Simulation summary

Compound & Symmetry & Case & Functional & Calculated band gap [eV] \\
\hline
tetragonal YZrCd2 & P4/mmm, no. 123 & - & HSE06 & 0.00 \\
orthorhombic BaBiS3 & Imma, no. 74 & - & r2SCAN & 0.00 \\
monoclinic TaNb2N3 & Cm, no. 8 & - & HISS & 0.00 \\
monoclinic Pb4SSe2Te & P2/m, no. 10 & - & PBEsol & 0.00 \\
Li2Ca4PNSe2 & I4/mmm & - & r²SCAN+D3(BJ)-ATM & 1.65 \\
trigonal Cd3ZnSTe3 & P3m1, no. 156 & - & r2SCAN & 0.74 \\
monoclinic CH5NO2 & Pc, no. 7 & at 2 GPa & PBEsol+D3(BJ) & 4.26 \\
MgCd4S3Te2 & R3m & - & HSE06 & 0.99 \\